Calculated properties

decomposition of surface-bound cyclo[C(C(C)(CH3))CHCHC(CH3)CHCH] to adsorbed cyclo[C(C(C)(CH3))CHCHC(CH2)CHCH] and adsorbed H over Ru(0001) / optB88-vdW//rev-vdW-DF2 (remark: not checked against measurements) / ΔE of reaction with adsorbates at infinite separation: -0.21 eV